Calculated properties

cobalt (Fm-3m, #225), pair of substitutional manganese (replacing cobalt) and interstitial hydrogen atoms, 108-site supercell | r2SCAN | Mn-H distance (in the most stable configuration found): 1.84 Å